Calculated properties

With SevenNet-0 (machine-learned potential), we obtain for In4S3 (space group Pnnm) a volume per atom of 27 Å³ per atom. With DFT-LDA, we obtain for a (1 1 0)-oriented surface of SnSeS (space group Imma) (10.6-Å-thick slab) an E_vac − E_VBM of 6.0 eV.